Computed values

Sn4S3Se3Te2 [P3m1] by HSE06 hybrid DFT -> calculated energy band gap 0.00 eV
Na2LiAg3C6 [R32] by MGGAC -> calculated energy band gap 2.26 eV
Rh2CdHg3 [Cmmm] by MS0 -> DOS within ~0.2 eV of E_F 0.360 states/eV per atom
BaMnWO6 [P312] by r2SCAN meta-GGA -> calculated energy band gap 2.35 eV
RbCrTe2 [R3m] by HSE06 hybrid DFT -> maximum phonon frequency at Γ (simulation cell) 230.1 cm⁻¹, largest local spin magnetic moment μ_spin 3.508 μ_B
4H-tin disulfide [P63mc], +0.75% shear strain between [1-100] and [11-20] by r2SCAN+D3(BJ)-ATM -> energy relative to the unstrained structure 0.202 meV/atom, shear component of the stress tensor 0.370 GPa
GeSi3O8 [Cmmm] by DD-r2SCANH -> calculated energy band gap 7.69 eV
Ti6ZnAs2 [P-62m] by r2SCAN meta-GGA -> DOS within ~0.2 eV of E_F 0.668 states/eV per atom